DFT results

Zr3CN2 (space group P-3m1), neutral missing N atom (v_N), vs. pure elements, 24 atoms/cell by PET-OMat-S (machine-learned potential) => formation energy 3.35 eV
Zn5SeTe4(11-20) surface (space group R3m), film thickness 8.5 Å by PBEsol => electron affinity 3.52 eV